Within MACE-MPA-0 (machine-learned potential), orthorhombic Cu2F5Li (Cmcm, orthorhombic) is found to have an atomic volume of 13 A^3/atom.